First-principles data

When Zn-Te bond breaking by H3PO4(aq) in ZnTe modeled as a Zn(OH)(H2O)2-TeH cluster (3 additional explicit H₂O, etchant at 1 mol L⁻¹, path starting with binding of the new group at the metal center) is calculated with LC-ωPBE-D3(BJ)/SMD//B3LYP-D4 (remark: this method missed its lab check; the metal has fewer neighbors than in many solids, so may react far more easily than its film; the metal may hold too few waters; ωB97M-V's barriers on metals are below measured ones), the Gibbs free energy of activation ΔG‡ at 25 °C for the greatest climb from the reactants or any previously reached minimum is 45.0 kJ mol⁻¹ and the log10 of the pseudo-first-order Eyring rate constant per bond in s⁻¹ at 25 °C and 1 mol/L etchant is 4.9.

We ran r2SCAN on HSE06 geometries on a pair made of magnesium on the hafnium site and silicon on the hafnium site in ferroelectric orthorhombic hafnia (charge -1, spin 1/2, about C1 symmetry, nucleus: Hf with 7 O at 2.03 to 2.44 Å, 2.44 Å from the atom with the most spin) (remark: this charge is never the stable one; the electron may be partly the host's own; the isotropic part lacks core polarization) and found that its A_iso(¹⁷⁷Hf) is -5.27 MHz and its axial part (A∥ − A_iso)/2 of the ¹⁷⁷Hf hyperfine tensor is -0.14 MHz.

When La impurity in RuSi (ruthenium monosilicide) (Pm-3m, #221) (element-rich limits at μ_i = μ_i(pure element) or where a vacancy formation energy reaches zero, other compounds neglected) is calculated with r²SCAN (remark: this method missed its lab check; this route is in doubt), the activation energy for Ru-vacancy-mediated diffusion at equilibrium under Ru-rich conditions, referenced to the most stable site is 5.46 eV and the equilibrium E_a for Ru-vacancy-assisted diffusion from the ground-state site, Si-rich is 4.65 eV.

When the elementary step CH3CH(CH3)OH* → CH3C(CH3)OH* + H* on Cl-covered Ir(111) with 7.8 preadsorbed Cl atoms per nm² (supercell area of 1.03 nm²) is calculated with harmonic transition-state theory on rev-vdW-DF2 (remark: this method missed its lab check on clean surfaces' barriers; the layer rearranges into a higher form than its reference, and a lower one may exist; the barrier may be too high, as the path starts above the reactants' lowest state; the search may have missed a lower arrangement of the layer; the barrier may be too low, as DFT didn't follow the whole path; may be too fast, as any rise to the separated fragments isn't counted), the log₁₀ of the forward rate constant k_f (s⁻¹) at 200 °C is 7.2, the log₁₀ of the forward rate constant k_f (s⁻¹) at 300 °C is 8.2 and the log₁₀ of the forward rate constant k_f (s⁻¹) at 400 °C is 9.0.

We ran r2SCAN+rVV10 on an isolated Na adatom on W(110) (remark: this method missed its lab check on barriers) and found that its hopping barrier along the easiest diffusion direction is 0.043 eV.

We ran HSE on a pair made of aluminum on the zirconium site and nitrogen on the oxygen site in baddeleyite (zirconium dioxide) (charge -1, spin 1/2, on the O site with 3 Zr at a mean 2.09 Å, about C1 symmetry, nucleus: N with 1 Al at 2.00 Å and 2 Zr at 2.20 to 2.22 Å, part of the defect and with the most spin) (remark: this charge is never the stable one) and found that its smallest-magnitude principal value of the ¹⁴N hyperfine tensor is -17.3 MHz, its ¹⁴N HFC principal value A_ii (second largest in magnitude) is -17.8 MHz, its largest-magnitude principal component of the nitrogen-14 hyperfine interaction is 94.5 MHz and its core-polarization correction to the ¹⁴N Fermi-contact hyperfine coupling is -38.0 MHz.

When a pair made of silicon on the aluminum site and yttrium on the aluminum site in alpha-aluminum oxide (charge 0, spin 1/2, about C3 symmetry, nucleus: Al with 6 O at 1.77 to 2.11 Å, 2.91 Å from the atom with the most spin, mean of 3 alike) is calculated with DD-PBE0 on HSE06 geometries (remark: this charge is never the stable one; the isotropic part lacks core polarization), the a_iso(²⁷Al) is -3.99 MHz and the ²⁷Al anisotropic hyperfine constant b (A∥ = a + 2b) is 0.57 MHz.

We ran r2SCAN+rVV10 on the etch step (*O)3SiF + HF(g) + H2O(g) → (*O)2SiF2 + *OH + H2O(g) (HF breaking the Si-O back bond, with H2O as the proton's relay) on amorphous SiO2 with 4.1 F per nm² (at the Si that starts bonded to F at 1.56, O at 1.61, O at 1.62 and O at 1.64 Å, whose 1.64 Å bond breaks, 1.45 nm² cell) (remark: this method missed its lab check on barriers; one patch of a glass that a learned potential made; one site of one small amorphous model; the surface is metastable, as it has a lower form) and found that its reaction barrier measured from the adsorbed initial state is 0.92 eV, its transition-state energy relative to the separated reactants is -0.24 eV and its E(TS) − E(adsorbed products) is 1.60 eV.

We ran r²SCAN on an O atom (bonded to 2 In and 1 Ga; 3.27 Å from the defect) at an O vacancy (charge +2; the missing O was bonded to 3 In; nearest metals In at 2.7 Å, In at 2.7 Å, Ga at 2.8 Å, In at 2.9 Å and In at 3.2 Å) in amorphous indium-gallium oxide (1:1 In:Ga) (remark: not checked against measurements; a learned potential made the glass; without the cell's charged background, about 0.2 eV higher per unit of positive charge; with the core hole its sign may differ) and found that its O 1s BE shift (initial state only) vs. mean O BE of the defect-free film is -0.30 eV and its defect-induced initial-state shift in the O 1s binding energy of the same atom is 0.16 eV.

We ran HSE06 (partly with r2SCAN force constants) + T-matrix and Boltzmann transport on phosphorus in an interstitial position in cubic boron arsenide (F-43m, #216) (1×10²⁰ cm⁻³ of defects in the +1 charge state, neglecting phonon-carrier scattering) (remark: the same calculation in r2SCAN missed its lab check on dopants that give free carriers; from a small supercell, whose images affect the defect strongly) and found that its lattice thermal conductivity κ_L at 300 K with the defect modeled as a massless force-constant perturbation is 88.1 W/m·K.

We ran LAK on r2SCAN geometries on an O atom (bonded to 3 In and 1 Zn at 2.12 to 2.35 Å) in amorphous indium-zinc oxide (5:1 In:Zn) (sample 4, generated by quenching, no defect introduced) (remark: such values missed their lab check; a learned potential made the glass) and found that its ¹⁷O quadrupole coupling C_Q (eQV_zz/h) is -3.17 MHz.

When a freestanding 1.61-nm-thick (10-10)-oriented thin film of TaSi2 (tantalum disilicide) (P6222, #180) (23 atomic layers, symmetric Si termination, as-cut d_12 = 0.66 Å to the subsurface Si layer, T = 300 K, I ∥ [0001]) is calculated with r²SCAN (remark: not checked against measurements), the ballistic conductance per unit width at E − E_F = -0.2 eV is 3.94 G₀/nm, the ballistic conductance per unit width at E − E_F = -0.1 eV is 4.62 G₀/nm, the ballistic conductance per unit width at E − E_F = +0.1 eV is 5.31 G₀/nm and the ballistic conductance per unit width at E − E_F = +0.2 eV is 4.14 G₀/nm.

When GB diffusion of Sc in the Σ5 (310)[001] symmetric tilt GB of fcc Rh is calculated with r²SCAN (remark: this method missed its lab check), the Sc–V pair migration energy along [001] (Rh sites) is 1.48 eV and the Sc–V pair migration energy along [1-30] (Rh sites) is 1.55 eV.

When the reaction N2H4(g) → N2H3* + H* (dissociative adsorption; N2H3 goes to the In rest atom and H to the In adatom) at an adatom and the nearest rest atom (bare In and bare In) on clean InN(0001)-(2×2) surface with In adatoms (1.30 nm² supercell) is calculated with HSE06-D3(BJ)//r2SCAN+rVV10 (remark: r2SCAN+rVV10 missed its lab check on barriers; a structure isn't fully relaxed; its electronic state is in doubt; the surface has already gained unpaired spins), the activation energy with respect to the adsorbed reactant is 1.46 eV.

We ran r2SCAN molecular dynamics on the recoil ejection of N from the surface of AlN(0001) with an F to top-Al ratio of 3:4 (primary knock-on atom N, 2.23 Å deeper than the outermost atom, 4 N–Al bonds to the slab, directed along the normal toward vacuum, 1.00 nm² cell, 0 K) (remark: not checked against measurements) and found that its recoil energy threshold is 14.3 eV and its ratio of the threshold recoil energy T_th to the fixed-atom removal energy E_rem is 1.29.

We ran r2SCAN ΔSCF on an O atom (bonded to 2 Zr at 2.02 to 2.20 Å and 1 W at 2.09 Å; 2.4 Å from the defect's centre; 1.8 Å into the orthorhombic Hf0.5Zr0.5O2 from the electrode's outer plane that the polarization points towards) at F on O's site (2.4 Å into the orthorhombic Hf0.5Zr0.5O2 from the electrode's outer plane that the polarization points towards) in a stack of metal–insulator–metal stack of o-Hf0.5Zr0.5O2 and two W(001) contacts, enriched in oxygen by 6.0 atoms per nm² (remark: atoms' shifts narrowly missed their lab check; one small model of the interface; the stack has a lower, rebuilt form; the shift's zero is unsure by a few tenths of an eV) and found that its ΔE_B(O 1s) relative to the mean defect-free o-Hf0.5Zr0.5O2 line at 3–5.5 Å from the metal is -0.42 eV.

When the reaction O(surface) + F2(g) → 2 F(surface) + 1/2 O2(g) on fluorinated h-La2O3(0001) with F, rearranged, in which 3.3 O/nm² have each become 2 F (1.20 nm² supercell) is calculated with HSE06//r2SCAN+rVV10 (remark: not checked against measurements; a rebuilt layer, which a real surface needn't reach; the slab may be too thin), the mean differential reaction energy over the range from zero to this coverage is -5.32 eV.

When the dissociation of SiH3CH3* into SiH2CH3* and H* on the Si-terminated C54 TiSi2(111) surface precovered with 10.3 Cl atoms/nm² (supercell area of 1.36 nm²) is calculated with rev-vdW-DF2 (remark: this method missed its lab check on clean surfaces' barriers; the layer has a lower arrangement that the search missed; the barrier may be too high, as the path starts above the reactants' lowest state; the surface itself rearranges; counts from the reactant's rearranged layer; the top may be too high, as its layer is in a higher form than the reactant's; may include a further rebuilding of the surface), the transition-state energy referenced to the vapour-phase reactant is 1.24 eV.

When the cyclic fragment cyclo[CH(SiH3)CHCHCHCH] adsorbed at the Mo/Si-terminated (110) facet of tetragonal MoSi2 is calculated with rev-vdW-DF2 (remark: some starts fell apart, so it may be short-lived), the shortest Si–Mo bond length between adsorbate and surface is 2.63 Å, the shortest H–Mo bond length between adsorbate and surface is 1.77 Å, the shortest C–Si bond length between adsorbate and surface is 1.92 Å, the shortest C–Mo bond length between adsorbate and surface is 2.32 Å, the longest intra-adsorbate Si-H bond length is 1.77 Å and the d(Si–C) in the adsorbate is 1.92 Å.

We ran DD-RSH-CAM on silicon in an interstitial position in AlGaSb2 (P-4m2, #115) (alloy with an ordered atomic arrangement) (remark: a lower state may be missing; spin-orbit coupling matters here, and is left out; a charge may not be stable; this method missed its lab check) and found that its (0/-) defect level above the top of the valence band is 1.03 eV, its (0/-) defect level below the bottom of the conduction band is 0.13 eV, its (-/2-) defect level above the top of the valence band is 1.12 eV and its (-/2-) defect level below the bottom of the conduction band is 0.04 eV.

We ran r2SCAN on r2SCAN+rVV10 geometries on an O atom (bonded to Mo, and to 3 Mo of the surface) of intact adsorbed MoOCl4 on Mo(110), with half a layer of O in threefold hollows (2×1) (coverage 0.89 per nm²) (remark: partly dissociated, with a bond stretched by over 18%; at best metastable, as a reacted form is lower) and found that its ground-state QTAIM charge of O is -1.15 e, its O Bader charge (core-hole state, incl. hole charge) is -0.79 e and its extra electrons in the adsorbate's Bader volumes with the core hole relative to the ground state (overestimate of charge transfer) is 0.74.

When an O atom (neighbours Ga at 1.84 Å (which has 4 O), Ga at 1.91 Å (5 O), In at 2.37 Å (5 O), In at 2.39 Å (6 O); 3.91 Å from the defect) at an O vacancy holding one H (charge -1; as H on metal; the missing O was bonded to 2 In, 1 Ga and 1 Zn; nearest metals In at 1.7 Å, Zn at 2.2 Å, Ga at 2.3 Å, In at 3.1 Å and Ga at 3.4 Å) in In-Ga-Zn oxide (amorphous, 2:3:1 metal atomic ratio) is calculated with LAK ΔSCF on r2SCAN geometries (remark: not checked against measurements; a learned potential made the glass; it may ionize in a larger cell; metals trap two of the electrons, and in HSE06 such forms are almost never as stable as charge +1; without the cell's charged background, about 0.2 eV higher per unit of positive charge), the ΔBE(O 1s) relative to the O mean in the defect-free film is 0.36 eV.

When a pair made of a native carbon interstitial and oxygen in an interstitial position in 4H-silicon carbide (P63mc, #186) (total magnetic moment 0 μB for q = +2 and 1 μB for q = +1) is calculated with DD-r2SCAN (remark: such values missed their lab check), the E_em for electron capture at q = +2 (vertical, if radiative) is 1.85 eV, the vertical optical transition energy for electron ionization at q = +1 is 2.74 eV, the vertical emission energy for recombination of a valence band hole with the defect in charge state +1 is 0.76 eV and the vertical absorption energy for exciting a valence band electron to the defect at charge +2 is 1.65 eV.

We ran RPBE ΔSCF on r2SCAN+rVV10 geometries on a C atom (bonded to 3 C) of intact adsorbed Pt(MeCp)Me3 on pristine ruthenium (0001) substrate (adsorbate coverage of 0.99 per nm²) (remark: not checked against measurements; partly dissociated, with a bond stretched by over 18%; at best metastable, as a reacted form is lower) and found that its core-level C 1s binding-energy shift (relative to C bonded to 3 C and Pt in gaseous Pt(MeCp)Me3, after adding the adsorbate-free surface's work function) is -1.52 eV.

When gaseous Al(OH)(Me-amd)2 (name: bis(N,N'-dimethylacetamidinato)(hydroxo)aluminium) is calculated with ωB97M-V//ωB97X-D3(BJ), the ΔE_relax (cation, neutral geometry → cation geometry) is -0.42 eV.

We ran rev-vdW-DF2 on r2SCAN+rVV10 geometries on 1H-MoS2 monolayer (free-standing) with two nearest-possible S vacancies on opposite faces, plus one F atom (remark: barely checked against measurements) and found that its E(host) + E(free atom) − E(host + atom) at the lowest-energy site is 4.67 eV, its E(adsorbed) − E(sheet) − ½E(F2), deepest site is -3.49 eV and its ΔE vs a pristine-sheet adatom (deepest site) is -2.94 eV.

We ran HSE on molybdenum on the zinc site in wurtzite zinc oxide (defect charge +2, total spin 1, approximate point group C3v) and found that its total molybdenum spin population is 1.62 electrons, its total oxygen spin population is 0.32 electrons and its total zinc spin population is 0.05 electrons.

When niobium on the magnesium site in B1 magnesium oxide (charge +2, spin 1/2, about D4h symmetry, nucleus: Nb with 6 O at 2.00 to 2.09 Å, part of the defect and with the most spin) is calculated with HSE (remark: transition-metal guests' couplings missed their lab check; much of the isotropic part may be the PAW potential's error; the PAW potential put a test molecule's isotropic part far off; the orbital term is left out, and may be large), the ⁹³Nb isotropic hyperfine coupling constant is -261 MHz.

When S on an interfacial Si site (coincidence interface, Si-terminated NiSi2(111) / Ta-terminated WC-type TaN(0001)) (1 solute per 0.88 nm², 7:12 surface unit cell match, twist angle 10.9°, TaN strain -1% and -1%) is calculated with GGA-PBEsol (remark: the same calculation in r2SCAN missed its lab check; an idealized interface, with no sites tried inside the TaN; the conductor would break within itself first), the change in Griffith work of interfacial separation per solute atom (Rice-Wang, negative if embrittling), solute on the NiSi2 fracture surface is -0.06 eV.

When BAs (F-43m) with Te on 1.56% of the As sites (5.7×10²⁰ cm⁻³) (periodic array of neutral dopants, at the undoped r2SCAN lattice, no spin-orbit coupling) is calculated with LAK on r2SCAN geometries (remark: not checked against measurements), the calculated E_g (undoped host) is 1.714 eV.

We ran LC-ωPBE on Si_2O≡Si dangling bond near the Si(001)/HfO2 interface (0.4 Å into the Si from interface 1, the upper (001) face of Si against HfO2, total charge 0, reaction: Si• + HCl → Si-Cl + H) (remark: one path at one site in one model; the released atom ends up bonded, not free; an end point may not be fully relaxed; the path dips below its start; the path dips below its end; the products have a lower arrangement; not checked against measurements) and found that its ΔE = E_final − E_initial is -0.84 eV.

When a single Fe adatom at a close-packed step of Ta(110) is calculated with GGA-PBEsol (remark: the same calculation in r2SCAN+rVV10 missed its lab check on barriers; a lower route may have been missed), the energy barrier for an adatom at the upper step edge to hop down to the lower terrace is 1.461 eV.